Computed values

r2SCAN gives Pt₂CuB(110) surface (Cmcm) an E_surf of 1.49 J/m2.
r2SCAN gives Ti₂NbWC₄ (I4̄m2) an atomic volume of 10.4 Å³/atom.